Simulation summary

r2SCAN+rVV10 predicts that the reaction iPrOH → OiPr* + H* (by O-H scission; iPrOH = isopropanol) on clean (111) facet of Cu (cell footprint 0.88 nm²) has a O-H distance at the transition state (a bond that the reaction breaks) of 1.37 Å, a lower bound on the transition state's imaginary frequency of 1331 cm-1 and a zero-point correction to the transition-state energy (relative to the separated reactants) of -0.20 eV. r2SCAN+rVV10 predicts that the reaction BuPO3H2 → O2P(OH)Bu* + H* (by O-H scission; BuPO3H2 = butylphosphonic acid) on clean (111) facet of Pt (cell footprint 1.07 nm²) (remark: its electronic state is in doubt) has a O-H distance at the transition state (a bond that the reaction breaks) of 1.47 Å, a lower bound on the transition state's imaginary frequency of 499 cm-1 and a zero-point correction to the transition-state energy (relative to the separated reactants) of -0.17 eV.